| crystal | space group | system | functional | remark | surface energy [J/m²] |
|---|---|---|---|---|---|
| tetragonal VGeO₄ | I4₁md | (110) surface, film 8.9 angstroms in thickness | WC | doubtful: it includes the strain energy of another functional's geometry | 1.0 |
| tetragonal FeCo₅Ni₂ | I4/mmm | (100) surface, film 3.5 angstroms in thickness | HSE06 | doubtful: it includes the strain energy of another functional's geometry | 1.8 |
| Sc4GeS3 | I4/mmm | (100) surface, 13.1 Å film | HSE06 | doubtful: it includes the strain energy of another functional's geometry | 0.7 |
| tetragonal In₂SbSe | P4/mmm | (110) surface, film 8.9 angstroms in thickness | MACE-MPA-0 (machine-learned potential) | - | 0.3 |
| V2MoCr | P4/mmm | (110) surface, 4.2 Å film | r2SCAN | - | 3.0 |
| monoclinic K₂IrO₄ | C2/m | (001) surface, film 17.4 angstroms in thickness | HSE06 | doubtful: it includes the strain energy of another functional's geometry | 0.4 |
| CoNi2 | I41/amd | (001) surface, 10.3 Å film | PBEsol | - | 2.9 |
| SrLa4Te5 | I4/mmm | (100) surface, 4.5 Å film | MACE-MPA-0 (machine-learned potential) | - | 0.6 |
| AuBiTe | P213 | (001) surface, 6.9 Å film | PBEsol | - | 0.3 |
| orthorhombic MgY₂ | Cmcm | (001) surface, film 13.5 angstroms in thickness | PBEsol | - | 1.0 |
| hexagonal YCuSi | P6̄m2 | (112̄0) surface, film 4.1 angstroms in thickness | HSE06 | doubtful: it includes the strain energy of another functional's geometry | 1.5 |
| MnFe3Ni | I4mm | (110) surface, 3.9 Å film | r2SCAN | doubtful | 2.0 |
| tetragonal NbAu₄Ag | P4/mmm | (110) surface, film 8.1 angstroms in thickness | PBEsol | - | 1.5 |
| orthorhombic strontium carbonate (SrCO₃) | Ama2 | (110) surface, film 5.4 angstroms in thickness | HSE06 | - | 0.4 |
| tetragonal Ir₃Zn | I4/mmm | (100) surface, film 3.8 angstroms in thickness | PET-OMAD-S (machine-learned potential) | - | 2.5 |
| tetragonal Ti₂RuSi₂ | P4/mbm | (100) surface, film 6.1 angstroms in thickness | r2SCAN | - | 2.4 |
| rhombohedral Pt₂Au₃ | R3̄m | (101̄1) surface, film 4.9 angstroms in thickness | HSE06 | doubtful: it includes the strain energy of another functional's geometry | 1.3 |
| SrMg2PtSi | I4mm | (100) surface, 4.4 Å film | r2SCAN | - | 1.0 |
| tetragonal Hf₂WGa₂ | P4/mbm | (100) surface, film 10.3 angstroms in thickness | LDA | doubtful: it includes the strain energy of another functional's geometry | 2.9 |
| 3R-ScAgO₂ | - | (112̄0) surface, film 6.4 angstroms in thickness | r2SCAN | - | 1.1 |
| hexagonal BaAg₂ | P6/mmm | (112̄0) surface, film 14.4 angstroms in thickness | mBEEF | doubtful: it includes the strain energy of another functional's geometry | 0.6 |
| Sc4IrCu2In | R-3m | (11-20) surface, 9.3 Å film | PBEsol | - | 1.4 |
| copper molybdate-III | - | (100) surface, film 4.6 angstroms in thickness | r2SCAN | not the ground state | 2.3 |
| cubic calcium hexafluorotitanate (CaTiF₆) | Fm3̄m | (001) surface, film 12.3 angstroms in thickness | PBEsol | - | 0.3 |
| orthorhombic Ca₂ZrO₄ | Pbam | (010) surface, film 14.7 angstroms in thickness | rigid-ion Morse (force field) | - | 1.4 |
| tetragonal La₂AuGe | P4/mmm | (110) surface, film 5.1 angstroms in thickness | BLYP | doubtful: it includes the strain energy of another functional's geometry | 0.6 |
| hexagonal Y₃PdAl₃Si₂ | P6̄2m | (101̄0) surface, film 17.8 angstroms in thickness | HSEsol | doubtful: it includes the strain energy of another functional's geometry | 1.4 |
| Ra2TeH2 | I4/mmm | (101) surface, 12.7 Å film | r2SCAN | - | 0.5 |
| YCr2O6 | P-31m | (11-20) surface, 9.8 Å film | PET-OMat-S (machine-learned potential) | - | 0.3 |
| monoclinic Sc₅S₂ | C2/c | (001) surface, film 15.5 angstroms in thickness | HSE06 | doubtful: it includes the strain energy of another functional's geometry | 1.3 |
| tetragonal PdAu₈ | I4/mmm | (110) surface, film 12.2 angstroms in thickness | WC | doubtful: it includes the strain energy of another functional's geometry | 1.4 |
| NaAlSe2 | I4/mcm | (100) surface, 11.3 Å film | PBEsol | - | 0.2 |